monoclinic Sr2MnBiO6 (C2/m, #12) by r2SCAN => magnetic moment per atom 0.3 μB per atom
tetragonal ScPd9Ag2 (P4/mmm, #123), Au_Ag defect, 1 in 8 by r2SCAN => ΔE_sub -0.2 eV